Crystal, Symmetry, System, Theory, Remark, Result
Nb6BiSb, Pm-3, -, r²SCAN, -, density of states within about 0.4 eV of the Fermi level 0.611 states/eV per atom; shear modulus (Hill average) 80.16 GPa; Young's modulus (Hill average) 208.6 GPa; highest zone-centre vibration of the computed cell 236.1 cm⁻¹; energy of mixing from Nb3Sb and Nb3Bi in the Pm-3n structure 2.750 meV/atom; Poisson's ratio (Hill average) 0.301
Zr3P2O3, Cmcm, -, SevenNet-l3i5 (machine-learned potential), -, formation energy -2.08 eV/atom
LaRu2Ga2B, P4/mmm, -, r²SCAN, -, phonon-limited resistivity at 300 K 26.6 μΩ cm
BaSrPdPtH8, Cm, -, optB88-vdW, -, mean electron effective mass 0.33 m_e
Ca2PdNiZn, Imm2, at 10 GPa, GGA-PBEsol, -, calculated band gap 0.00 eV
NbRh2Cu, Fm-3m, -, SevenNet-l3i5 (machine-learned potential), -, lowest optical phonon at the zone centre (negative if imaginary) 116.0 cm⁻¹
BaPdAgCd, R3m, on the lattice of BaPdAgIn, r²SCAN, -, resistivity from phonons at 300 K (in the basal plane) 14.52 μΩ cm; resistivity from phonons at 300 K (along c) 53.52 μΩ cm; electron-phonon coupling constant λ 0.338; electrons' mean free path at 300 K 10.07 nm
MgIr2ZnGa2, P-3m1, -, GGA-PBEsol, -, "resistivity times mean free path, ρλ (along c) 17.32 10⁻¹⁶ Ω m²"
BaPBiO6, P312, -, AM05, -, calculated smallest direct gap 1.220 eV
Y2TiInN, P4/mmm, -, GGA-PBEsol, -, "Drude plasma energy (along c) 2.908 eV; resistivity times mean free path, ρλ (mean over directions) 18.57 10⁻¹⁶ Ω m²; resistivity times mean free path, ρλ (in the basal plane) 19.30 10⁻¹⁶ Ω m²; resistivity times mean free path, ρλ (along c) 17.25 10⁻¹⁶ Ω m²; Poisson's ratio (Hill average) 0.233; longitudinal speed of sound in a polycrystal 5.665 km/s"
CaPd2Zn2, Fmmm, -, GGA-PBEsol, -, volume 18.2 Å³/atom
Zn6TiO8, Fm-3m, -, PBEsol+U, -, mean electron effective mass 0.24 m_e
manganese disilicide, P6_222, -, MACE-MPA-0 (machine-learned potential), -, shear modulus (Hill average) 174.5 GPa; Young's modulus (Hill average) 438.5 GPa; elastic constant C11 501.7 GPa; elastic constant C12 182.8 GPa; elastic constant C13 193.8 GPa; elastic constant C33 563.6 GPa
Au2ZnGeS4, I-4, -, r²SCAN, -, volume 21.1 Å³/atom
Sc3FeO, Pm-3m, -, r²SCAN, -, lattice constant a 4.352 Å; density 4.165 g/cm³; mean distance to the nearest neighbour 2.356 Å; shortest distance from O to its first shell of neighbours 2.176 Å; longest distance from O to its first shell of neighbours 2.176 Å
magnesium carbodiimide, R-3m, "+3% uniaxial strain along [0001], other dimensions held", PET-MAD-S 1.6 (machine-learned potential), -, "energy relative to the unstrained cell 10.87 meV/atom; uniaxial stress, positive in tension 10.53 GPa"
NbZrS3Te, P3m1, -, rVV10, -, lowest optical phonon at the zone centre (negative if imaginary) 28.24 cm⁻¹
Mg2SeTe, P3m1, -, GGA-PBEsol, -, volume 29.6 Å³/atom
Sc2S2O6ClF, Pm, -, r2SCAN+D3(BJ), doubtful: it includes the strain energy of another functional's geometry, formation energy -2.44 eV/atom
BaSrZr2O6, P-6m2, -, HSE06, doubtful: the cell and its end members may not have kept one structure, energy of mixing from BaZrO3 and SrZrO3 in the P63/mmc structure 4.165 meV/atom
HfZr2, P6/mmm, -0.5% biaxial strain in the (0001) plane, TM, -, volume 22.1 Å³/atom
BaCu2O3, Cmmm, -, r²SCAN, -, volume 14.9 Å³/atom
Nb2Al3, Fdd2, -, PET-OMAD-S (machine-learned potential), -, volume 16.1 Å³/atom
HfGe2Si3N8, R-3m, -, GGA-PBEsol, -, mean electron effective mass 0.27 m_e